DFT results

## Cs<sub>2</sub>IrOCl<sub>5</sub> (Cmcm), (001) face, slab thickness = 8.6 Å
LDA results
magnetic moment: 0.2 μB/atom